formula  case  functional  remark  mean ICOHP of the intact back bonds to O before the modification (surface Sr bonded to 1 F of the added atoms) [eV]  mean ICOHP of the intact back bonds to O after the modification (surface Sr bonded to 1 F of the added atoms) [eV]
reconstructed hydroxylated tetragonal SrTiO3(001), SrO-terminated, with OH bridging two Sr and lattice OH, after replacing 0.8 OH per nm² by F  1.21 nm² surface cell  r2SCAN+rVV10  from a provisional projection  -0.72  -0.71